Calculated properties

At the r2SCAN meta-GGA level, BaZn2Sn2 (P4/nmm) shows a median phonon energy weighted by contribution to the resistivity at 77 K of 8.0 meV.